{"formula": "(112)-oriented scandium trialuminide surface", "case": "L12 structure, unreconstructed, vicinal to (111), lowest-energy edge termination in PBEsol at midway chemical potentials, whose least coordinated atom is Sc with 7 neighbours, with 0.33 more Sc atoms per period than the crystal and its terraces would have", "xc": "LDA on rescaled PBEsol geometries", "remark": "not checked against measurements", "surface energy (chemical potentials midway between the pure elements' limits) [J/m2]": 1.64}
{"formula": "anatase TiO2 (112) (bulk I41/amd, free-standing slab, 3 cation layers)", "case": "no adsorbates", "xc": "r2SCAN on r2SCAN+rVV10 geometries", "remark": "not checked against measurements", "surface energy (mean of both faces) [J/m2]": 0.96, "magnitude of the difference between its faces' vacuum levels [eV]": 0.00}
{"formula": "a free-standing (010) film of 8 cation layers cut from polar orthorhombic (Pca21) Hf0.5Zr0.5O2", "case": "polar axis c, Hf and Zr in alternate planes, bare", "xc": "PBEsol on r2SCAN+rVV10 geometries", "remark": "not checked against measurements", "surface energy (mean of both faces) [J/m2]": 1.80, "energy relative to the bulk monoclinic (P21/c) phase [meV per cation]": 429.3, "energy of the crystal that it was cut from relative to the bulk monoclinic (P21/c) phase [meV per cation]": 55.2, "magnitude of the difference between its faces' vacuum levels [eV]": 0.00}
{"formula": "free-standing (101) slab of tetragonal (P42/nmc) HfO2 with 5 cation layers", "case": "H2O adsorbed on both surfaces at 6 per 45 Å² each, indexed to lattice parameters 3.6, 3.6 and 5.2 Å", "xc": "r2SCAN on r2SCAN+rVV10 geometries", "remark": "the same calculation in r2SCAN+rVV10 missed its lab check", "surface energy (mean of both faces, relative to the crystal and free H2O at 0 K) [J/m2]": -0.82, "energy change from the bare film (per H2O taken up, negative if favorable) [eV]": -0.993}
{"formula": "free-standing (101) slab of tetragonal (P42/nmc) ZrO2 with 5 cation layers", "case": "H2O adsorbed on both surfaces at 1 per 45 Å² each, indexed to lattice parameters 3.6, 3.6 and 5.2 Å", "xc": "one-shot HSE06 on r2SCAN+rVV10 orbitals and geometries", "remark": "the same calculation in r2SCAN+rVV10 missed its lab check", "surface energy (mean of both faces, relative to the crystal and free H2O at 0 K) [J/m2]": 0.62, "energy change from the bare film (per H2O taken up, negative if favorable) [eV]": -1.537}
{"formula": "unsupported 8-cation-layer slab model of the (110) surface of cubic fluorite CeO2 (Fm-3m)", "case": "added O coverage of 2 per 42 Å² on each face, bound as peroxide", "xc": "r2SCAN on r2SCAN+rVV10 geometries", "remark": "not checked against measurements", "surface energy (mean of both faces, relative to the crystal and free O2 at 0 K) [J/m2]": 1.45, "energy relative to the bulk cubic (fluorite, Fm-3m) phase and free O2 at 0 K [meV per cation]": 472.5, "energy change from the bare film (per O added as a peroxide, taking up O2, negative if favorable) [eV]": 0.308, "magnitude of the difference between its faces' vacuum levels [eV]": 0.00}